Crystal; Space group; Case; Functional; Remark; Result
Ca3SiO; Imma; -; DFT-HSE06; -; heat of formation -1.51 eV atom⁻¹
NaBiW2S8; C2/m; -; DFT-r2SCAN; -; cell volume per atom 23.4 Å³/atom
TiRuBr6; P-31m; biaxial ε_∥ = -0.5%, (0001) plane; r²SCAN+rVV10; -; computed lowest direct bandgap 0.878 eV
Pb5MgSe3Te3; P3m1; biaxial ε_∥ = -3%, (11-20) plane; PET-OMat-S (machine-learned potential); -; cell volume per atom 30.2 Å³/atom
IrCo4Ni3; P3m1; -; DFT-HSE06; -; net magnetization 1.40 μ_B/atom
Na2ZnSiSe4; I-4; at 2 gigapascals; DFT-HSE06; -; computed VBM–CBM gap 3.35 eV
Li2CdSTe; P3m1; -; DFT-r2SCAN; -; cell volume per atom 22.5 Å³/atom
ScMnCl5; C2/c; -; DFT-HSE06; -; heat of formation -1.97 eV atom⁻¹
Ga6AlInAs7Sb; Cm; -1.5% uniaxial strain along [001]; DFT-HSE06; -; computed lowest direct bandgap 1.123 eV
NbSn2Se2S4; C2/m; biaxial ε_∥ = +1.5%, (001) plane; r²SCAN+D3(BJ); -; "distance from sulfur to the furthest atom in its first coordination sphere 2.625 Å; strain component in the direction normal to (001) -0.707 %"
TaTiSi4; P2/c; biaxial ε_∥ = +0.75%, (100) plane; DFT-r2SCAN; -; cell volume per atom 14.4 Å³/atom
Gd2CN2O2; P-3m1; -; DD-RSH-CAM; -; net magnetization 2.00 μ_B/atom
Fe3Co3Pt2; P4mm; -; EAM (force field); doubtful: it relaxed to a cell whose proportions differ from the given one's by over 8%; lowest zone-centre optic mode frequency (negative when imaginary) 79.52 1/cm
BaP2O6; C2/c; -; DFT-r2SCAN; -; average first-shell bond length around the P site 1.653 Å
MgTe; F-43m; at 3 GPa; DFT-PBEsol; -; reciprocal of the direction-averaged inverse hole effective mass 0.406 m_0
NbMoTi2O8; C222; biaxial ε_∥ = -3%, (001) plane; DFT-PBEsol; doubtful: the average over energy may be far from the value at the Fermi level itself, and can even change the other way; electronic density of states near the Fermi level (within about 0.4 eV) 0.443 states/eV per atom